Simulation summary

Si1 Te1 Zr1 [P4/nmm, tetragonal] was studied in r2SCAN+rVV10, where its electronic density of states near the Fermi level (within about 0.2 eV) equals 0.223 states/eV per atom.

fluorite-type AuIn2 was studied in PBEsol, where its electronic density of states near the Fermi level (within about 0.2 eV) equals 0.347 states/eV per atom, its average electron speed at the Fermi level equals 11.40 10⁵ m/s, its Voigt–Reuss–Hill shear modulus equals 22.15 GPa, its aggregate Young's modulus Y (VRH) equals 60.19 GPa, its elastic stiffness coefficient c11 equals 95.54 GPa and its elastic stiffness coefficient c12 equals 58.56 GPa.

Within PBEsol, Fe3AlH [Pm-3m] is found to have an electronic density of states near the Fermi level (within about 0.2 eV) of 0.717 states/eV per atom, a spin polarisation in the vicinity of the Fermi level of -83.57 % and a max. atomic spin moment m_s of 1.876 Bohr magnetons.

Within PBEsol, Fe2 Ni2 Pd1 Pt3 [Pmm2, orthorhombic] (-1.6% uniaxial strain along [001]) is found to have an electronic density of states near the Fermi level (within about 0.2 eV) of 0.927 states/eV per atom, a spin polarisation in the vicinity of the Fermi level of -52.18 %, a max. atomic spin moment m_s of 3.097 Bohr magnetons, a total energy per atom referenced to zero strain of 1.878 meV atom⁻¹ and a uniaxial stress (tension positive) of -2.683 GPa.